Simulation summary

Task: estimate the transition-state theory on RPBE with r2SCAN+rVV10's prefactor result for a single W atom adsorbed at the B step edge (triangular microfacet) of Mg(0001) (remark: the same calculation in r2SCAN+rVV10 missed its lab check on barriers; the adatom is metastable, as it's lower once it enters or rearranges the surface; functionals disagree on its spin; the prefactor is assumed, and may be tenfold off).
Answer: Γ_edge per path for hops along the step foot at 25 °C 3e+09 s⁻¹, Γ_edge per path for hops along the step foot at 100 °C 1e+10 s⁻¹ and Γ_edge per path for hops along the step foot at 250 °C 3.9e+10 s⁻¹

Task: estimate the transition-state theory on RPBE with r2SCAN+rVV10's prefactor result for a single Nb adatom at a close-packed step of Cu(100) (remark: the same calculation in r2SCAN+rVV10 missed its lab check on barriers; the adatom is metastable, as it's lower once it enters or rearranges the surface; functionals disagree on its spin).
Answer: Γ_edge per path for hops along the step foot at 25 °C 2e+07 s⁻¹, Γ_edge per path for hops along the step foot at 100 °C 2.1e+08 s⁻¹, Γ_edge per path for hops along the step foot at 250 °C 3.1e+09 s⁻¹ and Γ_edge per path for hops along the step foot at 400 °C 1.4e+10 s⁻¹

Task: estimate the transition-state theory on PBEsol result for a single Cr adatom at a B step (with a triangular microfacet) of Pt(111) (remark: the same calculation in r2SCAN+rVV10 missed its lab check on barriers).
Answer: Γ_edge per path for hops along the step foot at 25 °C 1e+06 s⁻¹, Γ_edge per path for hops along the step foot at 100 °C 2e+07 s⁻¹, Γ_edge per path for hops along the step foot at 250 °C 5.6e+08 s⁻¹ and Γ_edge per path for hops along the step foot at 400 °C 3.5e+09 s⁻¹

Task: estimate the transition-state theory on r2SCAN+rVV10 result for an isolated Zn adatom at a close-packed step edge of Ag(100) (remark: this method missed its lab check on barriers).
Answer: Γ_edge per path for hops along the step foot at 25 °C 1e+07 s⁻¹, Γ_edge per path for hops along the step foot at 100 °C 1.4e+08 s⁻¹, Γ_edge per path for hops along the step foot at 250 °C 2.5e+09 s⁻¹ and Γ_edge per path for hops along the step foot at 400 °C 1.3e+10 s⁻¹

Q: What does transition-state theory on PBEsol with r2SCAN+rVV10's prefactor give for the Bi monomer at an A step (square microfacet) on Ir(111) (remark: the same calculation in r2SCAN+rVV10 missed its lab check on barriers)?
A: The Γ_edge per path for hops along the step foot at 25 °C is 180 s⁻¹, the Γ_edge per path for hops along the step foot at 100 °C is 19000 s⁻¹, the Γ_edge per path for hops along the step foot at 250 °C is 3.8e+06 s⁻¹ and the Γ_edge per path for hops along the step foot at 400 °C is 7.3e+07 s⁻¹.

Q: What does transition-state theory on r2SCAN+rVV10 with RPBE's prefactor give for an isolated Zn adatom at a close-packed step edge of Ni(100) (remark: this method missed its lab check on barriers)?
A: The Γ_edge per path for hops along the step foot at 25 °C is 1.5e+06 s⁻¹, the Γ_edge per path for hops along the step foot at 100 °C is 2.8e+07 s⁻¹, the Γ_edge per path for hops along the step foot at 250 °C is 7.8e+08 s⁻¹ and the Γ_edge per path for hops along the step foot at 400 °C is 5e+09 s⁻¹.

Q: What does transition-state theory on r2SCAN+rVV10 with PBEsol's prefactor give for the Ag monomer at an A step (square microfacet) on Zr(0001) (remark: this method missed its lab check on barriers; the slab's magnetism may be an artefact)?
A: The Γ_edge per path for hops along the step foot at 25 °C is 2.8e+07 s⁻¹, the Γ_edge per path for hops along the step foot at 100 °C is 2.7e+08 s⁻¹, the Γ_edge per path for hops along the step foot at 250 °C is 3.5e+09 s⁻¹ and the Γ_edge per path for hops along the step foot at 400 °C is 1.5e+10 s⁻¹.

Q: What does transition-state theory on PBEsol with r2SCAN+rVV10's prefactor give for a single Au atom adsorbed at the B step edge (triangular microfacet) of Al(111) (remark: the same calculation in r2SCAN+rVV10 missed its lab check on barriers)?
A: The Γ_edge per path for hops along the step foot at 25 °C is 190 s⁻¹, the Γ_edge per path for hops along the step foot at 100 °C is 20000 s⁻¹, the Γ_edge per path for hops along the step foot at 250 °C is 3.8e+06 s⁻¹ and the Γ_edge per path for hops along the step foot at 400 °C is 7e+07 s⁻¹.

Q: What does transition-state theory on r2SCAN+rVV10 with PBEsol's prefactor give for a single Ni adatom at a B step (with a triangular microfacet) of Rh(111) (remark: this method missed its lab check on barriers; the slab's magnetism may be an artefact)?
A: The Γ_edge per path for hops along the step foot at 25 °C is 61000 s⁻¹, the Γ_edge per path for hops along the step foot at 100 °C is 2e+06 s⁻¹, the Γ_edge per path for hops along the step foot at 250 °C is 1e+08 s⁻¹ and the Γ_edge per path for hops along the step foot at 400 °C is 9.5e+08 s⁻¹.